First-principles data

Q: What does PBE give for the (111) surface of bcc elemental iron (Im-3m, no. 229) (4.9 Å thick)?
A: The surface formation energy is 2.8 J m⁻².
In the lab, Fe (Im-3m) shows a mean surface energy of 2.17 J/m².

Task: estimate the PBE+D3 result for the (0001) surface of Ag (metallic silver) (R-3m, no. 166) (4.7 Å thick) (remark: doubtful: it includes the strain energy of another functional's geometry).
Answer: surface formation energy 1.3 J m⁻²
In experiments on Ag (Fm-3m), the mean surface energy is 1.13 J/m² (solid-vapor interface).

Task: estimate the CHGNet 0.3.0 (machine-learned potential) result for the (11-20) surface of CsNdTe2 (R-3m) (4.6 Å film) (remark: not the ground state).
Answer: surface formation energy 0.3 J m⁻²

Q: What does PBEsol give for the (11-20) surface of PdSe (P63/mmc) (7.6 Å film)?
A: The surface formation energy is 0.6 J m⁻².

Q: What does PBEsol give for the (110) surface of CsBrF (I4/mmm, no. 139) (6.1 Å thick)?
A: The surface formation energy is 0.1 J m⁻².

Q: What does SevenNet-0 (machine-learned potential) give for the (10-11) surface of PtCu (R-3m) (4.6 Å film)?
A: The surface formation energy is 1.5 J m⁻².

Q: What does PET-OMAD-S (machine-learned potential) give for the (001) surface of monoclinic dilithium carbonate (5.6 Å thick)?
A: The surface formation energy is 0.2 J m⁻².

Q: What does PBE give for the (100) surface of Ga2Al3P2As3 (Imm2) (8.0 Å film)?
A: The surface formation energy is 0.7 J m⁻².

Task: estimate the SevenNet-l3i5 (machine-learned potential) result for the (010) surface of Cd5SeTe4 (R3m) (6.8 Å film).
Answer: surface formation energy 0.2 J m⁻²

Q: What does PET-OMat-S (machine-learned potential) give for the (111) surface of K2MoCl6 (potassium hexachloromolybdate(IV)) (Fm-3m, no. 225) (5.6 Å thick)?
A: The surface formation energy is 0.0 J m⁻².

Task: estimate the PET-OMat-S (machine-learned potential) result for the (100) surface of MnP-type FeP (Pnma) (5.1 Å film) (remark: not the ground state).
Answer: surface formation energy 2.3 J m⁻²

Q: What does PBE give for the (100) surface of ordered TiSi0.5Ge0.5 (C2/m, no. 12) (6.6 Å thick)?
A: The surface formation energy is 1.0 J m⁻².